Simulation summary

gaseous PdCl (name: palladium monochloride) was studied in ωB97X-D3(BJ), where its Pd-Cl distance equals 2.244 Å.